When tricarbonyl(trimethylenemethane)ruthenium adsorbed on a full inhibitor layer of butyl(dimethylamino)dimethylsilane (bound by SiMe2(nBu)(NMe2) + H* → SiC6H15* + C2H7N; 2.1 per nm²), less one molecule per cell, on amorphous SiO2 with 4.1 OH per nm² (1.45 nm² cell, gas at 10 Pa) is calculated with transition-state theory on HSE06-D3(BJ)//r²SCAN+rVV10 (remark: not checked against measurements; one patch of a glass that a learned potential made; the slab has a lower form; with estimated vibrations), the log10 of the equilibrium fractional coverage of the molecular (non-dissociated) precursor state at 250 °C, ignoring its reactions is -7.5.

We ran transition-state theory on ωB97M-V//r²SCAN+rVV10 on bis(cyclopentadienyl)dimethylhafnium adsorbed on a full inhibitor layer of acetic acid (bound by AcOH + NH2* → C2H3O2* + NH3; 4.3 per nm²) on amorphous Si<sub>3</sub>N<sub>4</sub> with 4.3 NH<sub>2</sub> and 4.3 NH per 100 Å² of surface (1.16 nm² surface unit cell, gas-phase pressure of 10 Pa) (remark: not checked against measurements; one patch of a glass that a learned potential made; the slab has a lower form; with estimated vibrations) and found that its log10 of the equilibrium fractional coverage of the molecular (non-dissociated) precursor state at 250 °C, ignoring its reactions is -5.2.

When (cyclopentadienyl)trimethoxohafnium adsorbed on a full inhibitor layer of aniline (bound by aniline → C6H6N* + ½ H2; 2.0 per nm²), less one molecule per cell, on clean W(110) (1.48 nm² surface unit cell, gas-phase pressure of 10 Pa) is calculated with transition-state theory on optB88-vdW//r²SCAN+rVV10 (remark: not checked against measurements; with estimated vibrations), the log10 of the equilibrium fractional coverage of the molecular (non-dissociated) precursor state at 250 °C, ignoring its reactions is 0.0.

We ran transition-state theory on optB88-vdW//r²SCAN+rVV10 on bis(ethylcyclopentadienyl)ruthenium adsorbed on a full inhibitor layer of ethanethiol (bound by EtSH → C2H5S* + ½ H2; 6.3 per nm²) on clean Ru(0001) (1.57 nm² surface unit cell, gas-phase pressure of 10 Pa) (remark: not checked against measurements; with estimated vibrations) and found that its log10 of the equilibrium fractional coverage of the molecular (non-dissociated) precursor state at 250 °C, ignoring its reactions is -6.9.